Computed values

- Eu₄OBr₆ (space group P6₃mc), europium-151 Mössbauer spectra: r2SCAN+rVV10 mean isomer shift against EuF3 -13.7 mm/s
- Eu₃Mn₂AmO₈ (space group Amm2), europium-151 Mössbauer spectra: r²SCAN mean isomer shift against EuF3 -7.1 mm/s
- Eu3GaP3 (space group Cmce), 151Eu Mössbauer spectrum: r2SCAN+rVV10 mean isomer shift against EuF3 -9.1 mm/s
- EuReN₃ (space group C2/c), europium-151 Mössbauer spectra: r²SCAN mean isomer shift against EuF3 -8.4 mm/s